formula; space group; method; spectral reflectance R(λ) at 450 nm [%]; spectral reflectance R(λ) at 550 nm [%]; spectral reflectance R(λ) at 633 nm [%]; spectral reflectance R(λ) at 650 nm [%]
Mg8In; I4/mmm; r2SCAN; 89; 90; 89; 89
Y12Ni5Ga; Immm; r2SCAN; 51; 53; 54; 55
BaLaMg2; Pmm2; r2SCAN; 49; 56; 59; 59
YMgAuZn; F-43m; r2SCAN; 48; 39; 55; 57
U2OsC2; I4/mmm; r2SCAN; 51; 54; 55; 56
ScZnSn; P63/mmc; r2SCAN; 51; 53; 56; 57
SrPdCu; P-6m2; r2SCAN; 45; 46; 46; 45
Y4GaAsSe2; P2/m; r2SCAN; 31; 31; 34; 34
Y2ZnGa; P4/mmm; r2SCAN; 55; 55; 58; 59
Ba3Au3As2; Cmcm; r²SCAN+rVV10; 41; 41; 42; 42
BaCu4Si2; I4/mcm; r2SCAN; 43; 40; 37; 37
Ti3MnCo2; P4/mmm; r2SCAN; 56; 55; 53; 54
NbMo7; P4/mmm; r2SCAN; 60; 59; 61; 62
CoRh2Ga8; C2/m; r2SCAN; 50; 50; 49; 49
Ni2Zn3In; P6/mmm; r2SCAN; 42; 52; 44; 42
SrCu6P2; P4/mmm; r2SCAN; 40; 46; 50; 50